1. beta-Si3N4, Zr_{Si}, charge -1, spin 1/2, about Cs symmetry, nucleus: Si with 4 N at 1.73 to 1.74 Å, 4.59 Å from the atom with the most spin: HSE06 hybrid DFT (remark: the isotropic part lacks core polarization) isotropic HFCC of ²⁹Si -50.1 MHz, ²⁹Si anisotropic hyperfine parameter b (with A∥ = a + 2b) -2.82 MHz
2. amorphous In-Ga-Zn oxide (In:Ga:Zn = 2:1:1), In atom (with a share of the trapped electrons; neighbours O at 2.07, 2.11 and 2.20 Å; nearest metal Zn at 2.63 Å; 4.41 Å from the defect) at interstitial H (charge -1; as a hydroxyl; nearest metals In at 2.5 Å, Zn at 2.6 Å, Ga at 2.6 Å, In at 2.6 Å and In at 3.0 Å): LAK on r2SCAN geometries (remark: such values missed their lab check, which had only other elements; a learned potential made the glass; it may ionize in a larger cell; metals trap two of the electrons, and in HSE06 such forms are almost never as stable as charge +1; includes a lasting rearrangement of the glass; the sign means little, as η is near 1) quadrupole coupling constant C_Q of ¹¹⁵In -240 MHz, quadrupole asymmetry parameter η 0.92